- HfO2 [Pca2_1], nitrogen–strontium complex (N(O)–Sr(Hf)), charge 0, spin 1/2, on the O site with 3 Hf at a mean 2.10 Å, about C1 symmetry, nucleus: Hf with 7 O at 1.99 to 2.66 Å and 1 N at 2.17 Å, 2.17 Å from the atom with the most spin: HSE (remark: the electron may be partly the host's own; the isotropic part lacks core polarization) ¹⁷⁷Hf isotropic hyperfine parameter a_iso -15.8 MHz, ¹⁷⁷Hf dipolar HFC A_dip (A∥ = A_iso + 2A_dip) 0.94 MHz